Relaxed structures from a DFT study of H on N's site at the threading mixed (a+c) dislocation in AlN (P63mc)

They can include metastable forms and reference structures, such as a clean host or a free molecule. Learned potentials proposed many of the starting structures, and made any amorphous part.

The defect in the dipole's cell (Al336HN335), relaxed in r2SCAN:
672
Lattice="18.421 -18.8895 1.8583 18.7425 18.8895 -2.6399 0 0 9.9566" pbc="T T T"
N 22.886 11.659 -1.545
N 16.701 11.751 -1.472
Al 27.481 7.236 -1.404
N 19.822 11.705 -1.423
Al 25.93 9.856 -1.268
N 21.555 14.38 -1.274
N 15.353 14.5 -1.299
Al 13.487 9.953 -1.172
N 18.476 14.431 -1.235
Al 24.43 7.208 -1.079
Al 26.069 4.574 -1.041
Al 15.106 7.21 -1.007
Al 22.867 9.874 -0.999
Al 24.454 12.522 -1.018
N 20.398 17.103 -0.956
Al 18.254 7.22 -0.888
Al 21.362 7.204 -0.911
Al 16.646 9.927 -0.945
Al 19.778 9.9 -0.891
Al 15.131 12.649 -0.924
N 17.321 17.173 -0.921
Al 27.905 2.014 -0.764
Al 16.833 4.519 -0.802
Al 19.957 4.52 -0.772
Al 23.036 4.518 -0.842
Al 18.292 12.608 -0.788
Al 21.399 12.573 -0.819
Al 24.854 1.843 -0.674
Al 34.536 1.044 -0.588
Al 31.404 1.249 -0.634
Al 18.683 1.82 -0.582
Al 21.772 1.817 -0.605
Al 16.987 15.349 -0.554
Al 20.074 15.289 -0.561
Al 29.593 -0.519 -0.489
Al 23.591 -0.884 -0.39
Al 26.667 -0.817 -0.396
N 31.869 4.683 -0.289
Al 18.923 18.022 -0.244
Al 9.443 0.452 -0.07
Al 33.41 3.717 -0.066
Al 28.667 -3.476 0.025
N 7.096 4.412 -0.014
Al 6.556 0.778 0.06
Al 3.504 0.871 0.075
Al 13.176 -3.683 0.236
N 28.975 4.646 0.335
N 8.832 7.093 0.293
Al 5.433 3.538 0.393
N 10.399 9.903 0.43
Al 30.352 -6.106 0.453
N 10.375 4.268 0.475
N 27.432 7.252 0.475
N 8.713 -4.668 0.634
Al 8.622 3.433 0.602
N 11.963 7.115 0.641
N 25.89 9.882 0.617
Al 11.762 -6.373 0.711
Al 30.547 3.894 0.746
Al 7.193 6.205 0.697
N 13.513 9.95 0.747
N 7.165 -7.276 0.793
N 26.054 4.556 0.84
N 24.41 7.211 0.808
Al 29.01 6.405 0.893
N 15.123 7.198 0.906
N 22.843 9.891 0.893
N 24.403 12.562 0.87
Al 10.25 -9.021 0.98
Al 10.268 -3.877 1
N 13.678 4.412 0.959
Al 10.362 6.123 1.034
N 18.265 7.214 1.017
N 21.361 7.203 0.985
Al 27.464 9.009 1.044
N 16.657 9.933 0.963
N 19.771 9.911 1.009
N 15.146 12.67 0.977
Al 32.336 -3.338 1.132
N 32.707 -1.499 1.053
N 27.953 1.947 1.123
N 16.855 4.498 1.106
N 19.975 4.508 1.129
N 23.046 4.506 1.051
N 18.274 12.628 1.116
N 21.363 12.6 1.078
Al 8.738 -6.416 1.204
N 5.816 -4.576 1.169
N 24.881 1.818 1.226
Al 11.932 8.973 1.177
N 34.524 1.064 1.317
N 31.437 1.382 1.265
N 12.503 1.61 1.327
N 15.608 1.763 1.312
N 18.705 1.802 1.321
N 21.796 1.801 1.296
Al 25.977 6.343 1.312
Al 13.5 11.79 1.332
N 20.011 15.324 1.34
N 16.908 15.37 1.338
N 29.58 -0.542 1.384
Al 27.62 3.737 1.395
Al 13.554 6.26 1.41
Al 24.401 8.985 1.373
N 7.794 -1.971 1.502
N 20.526 -0.908 1.528
N 23.61 -0.903 1.51
N 26.679 -0.847 1.498
Al 12.162 3.44 1.537
Al 22.923 6.305 1.545
Al 15.066 9.029 1.451
Al 22.901 11.654 1.544
N 4.728 -1.836 1.613
N 11.32 -1.334 1.634
N 14.353 -0.996 1.635
N 17.44 -0.918 1.567
Al 24.616 3.627 1.643
Al 16.71 6.319 1.593
Al 19.834 6.314 1.634
Al 18.212 9.019 1.583
Al 21.323 8.992 1.555
Al 16.677 11.732 1.605
N 22.325 -14.387 1.718
N 19.212 -14.33 1.741
Al 7.379 -3.751 1.731
N 22.34 -3.619 1.724
Al 34.321 -0.753 1.713
Al 15.322 3.584 1.714
Al 19.817 11.692 1.656
Al 15.247 14.455 1.706
N 18.861 18.059 1.652
N 19.241 -3.614 1.751
N 25.472 -3.597 1.776
Al 31.329 -0.491 1.843
N 9.415 0.483 1.792
Al 18.451 3.615 1.773
Al 21.549 3.61 1.751
N 33.385 3.794 1.804
Al 18.436 14.396 1.846
Al 21.536 14.358 1.811
N 16.151 -14.265 1.906
N 20.93 -11.684 1.877
N 24.076 -11.739 1.928
N 22.543 -9.021 1.93
N 20.933 -6.317 1.871
N 24.057 -6.324 1.9
N 16.172 -3.634 1.864
N 28.682 -3.498 1.939
N 6.563 0.817 1.949
Al 23.38 0.914 1.934
Al 26.486 0.985 1.877
Al 29.59 1.391 1.94
Al 18.858 -17.964 1.971
N 17.832 -11.642 1.982
N 19.425 -8.99 1.961
N 25.686 -9.034 2.041
N 17.838 -6.307 1.962
Al 4.391 -3.644 1.987
Al 14.13 0.835 2.008
N 3.518 0.898 1.973
Al 17.2 0.899 1.988
Al 20.286 0.906 1.971
N 16.338 -8.978 2.136
N 27.203 -6.272 2.058
N 13.15 -3.759 2.103
Al 33.041 2.016 2.072
Al 20.367 17.076 2.119
Al 20.736 -15.291 2.227
N 14.774 -6.341 2.188
Al 19.019 -1.802 2.205
Al 22.105 -1.802 2.176
Al 25.199 -1.769 2.181
Al 28.304 -1.653 2.179
Al 11.175 0.521 2.177
Al 17.3 17.125 2.159
Al 17.671 -15.238 2.319
N 14.764 -11.604 2.258
Al 15.948 -1.823 2.282
Al 9.487 -1.488 2.336
Al 6.345 -1.019 2.285
Al 3.25 -0.922 2.349
N 5.453 3.571 2.3
Al 22.472 -12.616 2.428
N 30.395 -6.144 2.382
Al 20.811 -4.507 2.371
Al 23.929 -4.501 2.383
Al 12.9 -1.969 2.396
Al 19.373 -12.574 2.461
Al 20.979 -9.9 2.512
Al 24.099 -9.932 2.548
N 13.262 -8.972 2.454
Al 19.4 -7.198 2.524
Al 22.5 -7.212 2.486
Al 17.738 -4.504 2.452
Al 27.106 -4.425 2.498
N 8.637 3.436 2.493
N 30.412 3.715 2.513
Al 17.896 -9.875 2.624
Al 25.637 -7.201 2.578
N 11.71 -6.343 2.59
N 7.218 6.22 2.606
Al 16.315 -12.529 2.655
N 11.721 -11.596 2.675
Al 27.239 -9.952 2.732
Al 16.341 -7.2 2.695
Al 14.716 -4.551 2.655
Al 8.195 1.593 2.652
Al 5.115 1.743 2.664
Al 2.038 1.807 2.677
Al 28.79 -7.128 2.804
N 10.14 -3.662 2.771
Al 31.956 4.614 2.829
N 28.952 6.365 2.774
Al 14.836 -9.851 2.887
N 10.199 -8.996 2.861
N 27.417 8.983 2.928
Al 13.292 -12.477 3.05
Al 13.292 -7.207 3.014
Al 30.372 -4.316 2.976
N 32.159 -3.439 2.983
Al 7.098 4.373 3.048
N 10.416 6.122 2.957
N 8.682 -6.363 3.083
Al 11.701 -4.554 3.104
N 11.967 8.958 3.095
N 25.925 6.309 3.2
Al 11.783 -9.852 3.272
N 27.524 3.661 3.263
N 13.583 6.244 3.32
N 24.363 8.968 3.263
N 13.528 11.796 3.251
N 12.142 3.449 3.429
N 22.883 6.282 3.44
Al 8.801 7.08 3.353
N 15.086 9.026 3.362
N 22.883 11.66 3.434
Al 10.257 -7.248 3.453
N 24.552 3.587 3.535
Al 29.081 4.622 3.452
N 16.706 6.305 3.499
N 19.809 6.299 3.534
N 18.208 9.022 3.487
N 21.303 8.988 3.452
Al 10.361 9.894 3.492
N 16.684 11.762 3.519
N 7.277 -3.665 3.597
N 34.236 -0.757 3.588
N 15.301 3.563 3.62
Al 10.418 4.295 3.56
Al 27.479 7.237 3.574
N 19.816 11.708 3.556
N 15.252 14.528 3.621
N 31.316 -0.551 3.707
N 18.417 3.59 3.677
N 21.502 3.58 3.651
Al 11.945 7.126 3.702
Al 25.929 9.857 3.711
N 18.447 14.432 3.748
N 21.546 14.382 3.705
Al 8.831 -4.626 3.752
N 23.33 0.877 3.836
N 26.437 0.943 3.781
N 29.553 1.31 3.832
Al 13.486 9.952 3.81
N 18.864 -17.938 3.873
Al 7.212 -7.258 3.89
N 4.318 -3.598 3.879
N 14.102 0.8 3.904
N 17.164 0.865 3.888
N 20.242 0.873 3.872
Al 26.067 4.574 3.938
Al 24.428 7.208 3.9
N 33.023 2.05 3.952
Al 13.655 4.455 4.02
Al 15.105 7.211 3.971
Al 16.639 9.933 4.033
Al 22.866 9.875 3.979
Al 24.452 12.523 3.961
Al 15.108 12.689 4.043
N 20.388 17.104 4.019
N 20.748 -15.265 4.129
N 18.976 -1.835 4.104
N 22.062 -1.834 4.077
N 25.158 -1.807 4.083
N 28.252 -1.705 4.076
Al 32.65 -1.685 4.067
N 11.155 0.551 4.053
Al 23.035 4.519 4.136
Al 18.252 7.222 4.09
Al 21.361 7.205 4.067
Al 19.775 9.902 4.087
N 17.309 17.161 4.055
N 17.671 -15.212 4.213
N 15.906 -1.863 4.178
N 9.428 -1.383 4.238
N 6.284 -0.964 4.187
N 3.188 -0.876 4.248
Al 27.9 2.016 4.221
Al 16.833 4.519 4.176
Al 19.956 4.521 4.207
Al 18.283 12.61 4.192
Al 21.395 12.574 4.16
N 22.481 -12.596 4.33
Al 5.827 -4.598 4.267
N 17.693 -4.533 4.346
N 20.775 -4.53 4.271
N 23.897 -4.526 4.288
N 12.88 -2.024 4.275
Al 24.851 1.844 4.303
N 19.369 -12.556 4.357
N 20.97 -9.895 4.412
N 19.372 -7.208 4.42
N 22.485 -7.223 4.389
N 27.06 -4.464 4.409
Al 34.496 0.996 4.382
Al 31.417 1.221 4.377
Al 12.504 1.677 4.398
Al 15.592 1.794 4.386
Al 18.683 1.82 4.397
Al 21.771 1.818 4.373
Al 16.918 15.343 4.386
Al 20.058 15.291 4.413
N 16.297 -12.506 4.541
N 17.873 -9.869 4.516
N 24.104 -9.931 4.455
N 25.634 -7.221 4.489
N 14.654 -4.586 4.539
Al 29.576 -0.519 4.486
N 8.142 1.656 4.543
Al 17.39 -17.017 4.612
N 27.259 -9.97 4.648
N 16.296 -7.214 4.584
Al 7.74 -2.044 4.601
Al 17.423 -0.894 4.644
Al 20.504 -0.89 4.605
Al 23.586 -0.883 4.589
Al 26.657 -0.817 4.58
N 1.987 1.847 4.575
N 5.071 1.789 4.562
N 28.796 -7.172 4.72
Al 4.695 -1.868 4.691
Al 11.291 -1.213 4.729
Al 14.339 -0.952 4.71
N 31.873 4.682 4.694
Al 18.909 18.017 4.732
Al 19.249 -14.363 4.826
Al 22.346 -14.416 4.793
N 14.795 -9.858 4.773
N 30.243 -4.361 4.821
Al 19.226 -3.596 4.83
Al 22.314 -3.602 4.798
Al 25.43 -3.576 4.844
N 13.246 -12.496 4.928
N 13.234 -7.234 4.898
Al 20.925 -6.304 4.949
Al 16.17 -3.607 4.949
Al 9.442 0.452 4.908
Al 33.41 3.707 4.912
Al 16.211 -14.3 5
Al 24.071 -11.751 4.997
Al 20.945 -11.696 4.956
Al 19.436 -8.987 5.042
Al 22.537 -9.018 5.004
Al 17.844 -6.294 5.046
Al 24.035 -6.311 4.972
N 11.616 -4.633 4.973
Al 28.582 -3.491 5.024
Al 6.553 0.778 5.038
N 7.093 4.409 4.964
Al 17.868 -11.654 5.069
Al 25.664 -9.035 5.108
Al 27.168 -6.262 5.12
Al 3.498 0.87 5.053
N 11.735 -9.876 5.153
Al 16.366 -8.975 5.225
Al 13.176 -3.683 5.214
N 10.198 -7.279 5.333
Al 14.795 -6.32 5.282
N 28.967 4.651 5.314
N 8.828 7.086 5.271
Al 14.82 -11.624 5.351
Al 5.43 3.537 5.372
N 10.383 9.884 5.409
Al 13.306 -8.983 5.549
Al 30.299 -6.171 5.457
N 10.375 4.266 5.454
N 27.43 7.253 5.454
N 8.712 -4.668 5.613
Al 8.621 3.432 5.58
N 11.964 7.114 5.62
N 25.889 9.883 5.595
Al 11.761 -6.373 5.69
Al 30.539 3.904 5.718
Al 7.19 6.201 5.676
N 13.517 9.957 5.727
Al 11.78 -11.622 5.774
N 7.163 -7.275 5.771
N 26.054 4.553 5.82
N 24.409 7.21 5.787
N 24.404 12.561 5.848
N 13.679 4.412 5.937
Al 29.007 6.408 5.873
N 15.123 7.201 5.884
N 16.649 9.947 5.942
N 22.843 9.89 5.871
Al 10.249 -9.02 5.959
Al 10.267 -3.877 5.978
N 32.634 -1.691 6.005
N 23.045 4.507 6.029
Al 10.361 6.122 6.012
N 18.263 7.219 5.995
N 21.36 7.204 5.963
Al 27.463 9.009 6.023
N 19.77 9.912 5.987
N 15.132 12.754 5.972
N 5.813 -4.575 6.148
Al 32.006 -3.542 6.066
N 27.953 1.941 6.106
N 16.854 4.5 6.084
N 19.974 4.509 6.107
N 18.276 12.635 6.096
N 21.364 12.6 6.057
Al 8.737 -6.416 6.183
N 24.878 1.818 6.204
Al 11.93 8.974 6.153
N 34.504 1.033 6.276
N 31.45 1.319 6.269
N 12.502 1.61 6.306
N 15.608 1.764 6.29
N 18.705 1.802 6.299
N 21.794 1.801 6.275
Al 25.977 6.342 6.291
Al 13.481 11.806 6.306
N 20.026 15.329 6.314
N 16.947 15.393 6.301
N 29.56 -0.564 6.359
Al 27.621 3.732 6.377
Al 13.554 6.261 6.388
Al 15.064 9.033 6.431
Al 24.401 8.985 6.351
N 17.334 -16.986 6.505
N 7.792 -1.97 6.48
N 17.439 -0.918 6.545
N 20.523 -0.908 6.506
N 23.604 -0.903 6.488
N 26.664 -0.847 6.476
Al 12.162 3.44 6.515
Al 22.923 6.305 6.524
Al 21.323 8.993 6.533
Al 22.902 11.653 6.522
N 4.724 -1.835 6.59
N 11.319 -1.333 6.612
N 14.352 -0.995 6.613
Al 34.261 -0.807 6.629
Al 24.614 3.627 6.621
Al 16.709 6.32 6.572
Al 19.833 6.316 6.611
Al 18.209 9.024 6.56
Al 16.674 11.748 6.578
Al 19.817 11.692 6.635
N 18.888 18.068 6.63
N 22.322 -14.389 6.696
N 19.206 -14.335 6.721
Al 7.377 -3.75 6.709
N 19.237 -3.614 6.73
N 22.331 -3.62 6.703
Al 15.322 3.585 6.692
Al 21.548 3.611 6.729
N 20.93 -6.318 6.85
N 16.17 -3.634 6.843
N 25.444 -3.601 6.753
Al 31.319 -0.591 6.796
N 9.414 0.483 6.771
Al 18.45 3.616 6.751
N 33.388 3.775 6.782
Al 18.462 14.403 6.815
Al 21.544 14.358 6.787
Al 15.368 14.508 6.775
N 16.148 -14.268 6.884
N 20.928 -11.687 6.855
N 24.074 -11.742 6.906
N 19.424 -8.991 6.939
N 22.54 -9.023 6.908
N 17.837 -6.307 6.94
N 24.048 -6.327 6.878
N 28.568 -3.498 6.917
N 6.561 0.817 6.927
Al 20.285 0.906 6.95
Al 23.378 0.914 6.913
Al 26.482 0.984 6.856
Al 29.596 1.348 6.904
Al 18.845 -17.972 6.952
N 17.831 -11.643 6.961
N 25.681 -9.041 7.019
N 27.185 -6.283 7.033
Al 4.385 -3.644 6.965
Al 14.129 0.835 6.987
N 3.514 0.898 6.951
Al 17.2 0.899 6.967
Al 33.043 1.989 7.047
N 16.338 -8.978 7.114
N 13.15 -3.759 7.081
Al 20.383 17.077 7.098
Al 17.33 17.152 7.129
Al 20.732 -15.293 7.205
N 14.765 -11.605 7.236
N 14.773 -6.341 7.166
Al 19.018 -1.802 7.184
Al 22.1 -1.802 7.155
Al 25.19 -1.772 7.159
Al 28.278 -1.658 7.165
Al 11.175 0.522 7.155
Al 17.663 -15.25 7.296
Al 15.947 -1.823 7.26
Al 9.486 -1.487 7.314
Al 6.344 -1.018 7.263
Al 3.244 -0.922 7.325
N 5.452 3.572 7.278
Al 19.371 -12.577 7.44
Al 22.47 -12.618 7.406
N 13.262 -8.972 7.433
N 30.326 -6.233 7.369
Al 17.736 -4.505 7.431
Al 20.806 -4.508 7.35
Al 23.915 -4.504 7.364
Al 12.9 -1.969 7.374
Al 20.977 -9.902 7.491
Al 24.095 -9.936 7.527
Al 19.399 -7.199 7.502
Al 22.495 -7.215 7.465
Al 27.059 -4.439 7.489
N 8.636 3.437 7.471
N 30.419 3.708 7.483
Al 16.315 -12.532 7.634
Al 17.896 -9.876 7.603
Al 25.626 -7.209 7.555
N 11.71 -6.343 7.569
Al 14.716 -4.551 7.633
Al 8.194 1.594 7.63
Al 5.114 1.743 7.642
N 7.218 6.221 7.585
N 11.721 -11.597 7.654
Al 27.231 -9.964 7.713
Al 16.34 -7.201 7.674
N 10.141 -3.662 7.749
Al 2.034 1.806 7.654
N 10.199 -8.996 7.84
Al 28.755 -7.163 7.804
Al 30.288 -4.34 7.761
Al 31.962 4.606 7.8
N 28.955 6.362 7.753
Al 14.836 -9.851 7.865
N 10.416 6.123 7.935
N 27.418 8.981 7.906
Al 13.294 -12.476 8.029
Al 13.292 -7.207 7.992
Al 7.099 4.374 8.027
N 8.682 -6.363 8.062
Al 11.701 -4.554 8.082
N 11.969 8.96 8.07
Al 11.783 -9.852 8.25
N 27.528 3.661 8.243
N 25.926 6.309 8.177
N 24.364 8.967 8.241
N 13.545 11.797 8.223
N 13.583 6.244 8.299
Al 8.803 7.084 8.333
N 15.089 9.026 8.342
Al 10.257 -7.248 8.431
N 12.142 3.449 8.407
Al 29.09 4.617 8.429
N 22.884 6.281 8.419
N 21.305 8.987 8.43
N 34.322 -0.667 8.529
N 24.553 3.587 8.513
Al 10.418 4.296 8.538
N 16.707 6.305 8.477
N 19.811 6.298 8.512
N 18.212 9.019 8.463
Al 10.371 9.906 8.475
N 7.279 -3.665 8.575
H 32.735 -3.003 8.635
N 15.301 3.563 8.599
N 21.503 3.579 8.629
Al 8.832 -4.627 8.729
N 31.329 -0.564 8.668
N 18.417 3.59 8.655
Al 11.945 7.128 8.68
N 23.332 0.876 8.815
N 26.439 0.942 8.761
N 29.552 1.298 8.797
N 18.859 -17.943 8.851
Al 7.212 -7.258 8.869
N 4.323 -3.598 8.856
N 14.103 0.8 8.882
N 17.164 0.865 8.866
N 20.243 0.873 8.851
N 33.034 2.053 8.934
N 11.156 0.551 9.03
Al 13.655 4.455 8.998
N 20.747 -15.267 9.107
N 18.978 -1.835 9.083
N 22.066 -1.835 9.056
N 25.167 -1.807 9.063
N 28.269 -1.698 9.064
N 17.667 -15.221 9.188
Al 5.83 -4.598 9.245
N 15.907 -1.863 9.157
N 9.429 -1.383 9.216
Al 32.796 -1.416 9.177
N 6.288 -0.964 9.165
N 3.198 -0.874 9.225
N 19.368 -12.558 9.335
N 22.481 -12.595 9.308
N 17.695 -4.533 9.325
N 20.78 -4.53 9.25
N 23.91 -4.524 9.271
N 12.881 -2.024 9.253
N 20.97 -9.895 9.39
N 24.106 -9.929 9.434
N 19.373 -7.208 9.398
N 22.488 -7.221 9.368
N 27.098 -4.457 9.406
Al 12.504 1.677 9.376
Al 15.592 1.794 9.364
N 16.297 -12.512 9.52
N 17.873 -9.87 9.495
N 25.642 -7.216 9.468
N 14.655 -4.587 9.517
N 8.144 1.657 9.521
N 5.075 1.791 9.541
Al 17.375 -17.032 9.577
N 27.263 -9.965 9.63
N 16.297 -7.214 9.563
Al 7.742 -2.045 9.579
Al 17.424 -0.894 9.622
Al 20.507 -0.891 9.584
N 1.997 1.851 9.553
N 28.812 -7.151 9.723
N 30.391 -4.287 9.711
Al 4.701 -1.868 9.668
Al 11.291 -1.213 9.707
Al 14.34 -0.952 9.689
Al 19.245 -14.367 9.802
Al 22.345 -14.416 9.771
N 14.796 -9.86 9.751
Al 19.229 -3.596 9.809
Al 22.321 -3.602 9.778
Al 25.45 -3.572 9.828
N 13.249 -12.501 9.906
Al 20.944 -11.697 9.934
N 13.235 -7.235 9.876
Al 20.927 -6.304 9.928
Al 16.171 -3.607 9.928
Al 16.21 -14.309 9.975
Al 17.867 -11.656 10.047
Al 24.071 -11.75 9.976
Al 19.436 -8.988 10.021
Al 22.538 -9.018 9.983
Al 17.844 -6.294 10.024
Al 24.04 -6.31 9.952
N 11.616 -4.633 9.951
N 11.736 -9.877 10.131
Al 25.667 -9.032 10.088
Al 27.178 -6.254 10.108
Al 16.366 -8.975 10.204
Al 14.821 -11.627 10.33
N 10.2 -7.28 10.311
Al 14.796 -6.32 10.26
Al 13.306 -8.984 10.527
Al 11.783 -11.625 10.752
N 17.357 -16.965 11.477
